Computed values

## rhombohedral LaZn (space group R-3m, #166)
DFT (PBEsol) results
computed band gap: 0.00 eV
experimental value: LaZn (B2, Pm-3m): band gap = 0 eV (a metal, no gap)

## tetragonal NaBaSF (space group P4/nmm, #129)
RS-DDH results
computed band gap: 5.34 eV